Computed values

Compound & System & Functional & Remark & Result \\
\hline
a free-standing (101) film of 8 cation layers cut from polar orthorhombic (Pca21) Hf0.5Zr0.5O2 & polar axis c, Hf and Zr in alternate planes, with 2 H2O taken up on each face per 37 Å² cell & one-shot HSE06 on r2SCAN+rVV10 orbitals and geometries & not checked against measurements; it may have no barrier to the lower form; sensitive to the arrangement of H; only metastable; the k-mesh can miss a band edge & ionization potential of the negatively polarized surface 6.73 eV; electron affinity (negative polarization face) 2.63 eV \\
unsupported 6-cation-layer ZrO2 (101) slab cleaved from the tetragonal P42/nmc phase & Miller indices on a 3.6 × 3.6 × 5.2 Å lattice, bare, 1 Y dopant(s) on Zr sites + 1 H interstitial(s) per 45 Å², dopants in the first cation plane & r2SCAN+rVV10 & not checked against measurements; the k-mesh can miss a band edge & IP (surface near the dopants) 5.87 eV; ionization potential on the side away from the dopants 7.14 eV; dopant-side electron affinity 1.65 eV; far-side electron affinity 2.91 eV; calculated band gap (counting any surface states) 4.23 eV \\